compound & space group & case & experiment & functional & remark & result \\
\hline
ScGaGeSiO7 & P1 & neutral O vacancy (site 5 of 7), 33-atom cell, from the pure elements & - & PBEsol & - & E_form 3.73 eV \\
calcite calcium carbonate & R3̄c & neutral Ca-site vacancy (VCa), supercell of 40 atoms & - & LDA & - & total spin magnetic moment of the cell 1.993 μB; maximum site-projected spin moment 0.096 μB \\
Hf2SSe2Te & P3m1 & neutral S-on-Se antisite (site 1 of 2), 24-atom cell & - & LDA & doubtful & near-Fermi-level density of states (DOS, window half-width ≈ 0.4 eV) 0.167 states/eV per atom \\
Sn3Ge3N8 & R-3m & neutral N interstitial, 28-atom cell, from the pure elements & - & PBEsol & - & E_form 3.32 eV \\
rhombohedral CdAg intermetallic & R3̄m & - & - & optB88-vdW & - & near-Fermi-level density of states (DOS, window half-width ≈ 0.4 eV) 0.261 states/eV per atom \\
In3Ga2As5 & I-4m2 & Te substituting for As (next to 4 In), 10% Te & - & LDA & - & calculated energy separation between the highest filled and lowest empty states 0.000 eV \\
rhombohedral ordered Mg₀.₅Zn₀.₅O & R3̄m & neutral O-site vacancy (VO), supercell of 28 atoms & - & PBE & - & average outward displacement of the defect's nearest neighbors -0.073 Å; displacement d_max of the most displaced host atom 0.257 Å \\
monoclinic ordered InP₀.₆As₀.₄ & Cm & Sb substitutional on As (SbAs) (site 2 of 2), 1 out of 6 & - & PET-MAD-S 1.6 (machine-learned potential) & - & energy of substitution 0.59 eV \\
hexagonal ZrWN₂ (zirconium tungsten nitride) & P6̄ & - & - & PBE & - & near-Fermi-level density of states (DOS, window half-width ≈ 0.4 eV) 0.165 states/eV per atom \\
Nb3V2N5 & Amm2 & (010) surface, 7.1 Å film & - & PBEsol & - & near-Fermi-level density of states (DOS, window half-width ≈ 0.2 eV) 0.573 states/eV per atom \\
Ga4AsSb3 & R3m & S substituting for As, 1 in 4 & - & r2SCAN+D3(BJ) & - & near-Fermi-level density of states (DOS, window half-width ≈ 0.4 eV) 0.082 states/eV per atom \\
monoclinic Mo₂W₂S₇Se & Cm & neutral Se-on-W antisite (SeW) (next to 6 S), supercell of 24 atoms & - & HSE06@PBE & - & calculated maximum gap around the Fermi energy 0.648 eV; calculated energy separation between the highest filled and lowest empty states 0.575 eV \\
15R-silicon carbide & - & N substitutional on C (NC) (site 1 of 5), 1 out of 20 & undoped SiC (15R, R3m): band gap = 3.02 eV (0 K, indirect) & GFN1-xTB (tight binding) & - & calculated maximum gap around the Fermi energy 1.951 eV; calculated energy separation between the highest filled and lowest empty states 0.000 eV \\
(0 0 1)-oriented C49 hafnium disilicide surface & Cmcm & d_slab = 9.1 Å & HfSi2 (Cmcm): work function = 4.51 eV (298 K) & PBEsol & - & workfunction 4.38 eV \\
trigonal Sc₆InGa₂N₉ (scandium indium gallium nitride) & P3̄1m & - & - & PBE & - & ΔEf -1.20 eV/atom \\
(112̄0)-oriented rhombohedral HgMgSeTe surface & R3m & d_slab = 6.7 Å & - & PBEsol & - & valence band maximum below the vacuum level 5.39 eV \\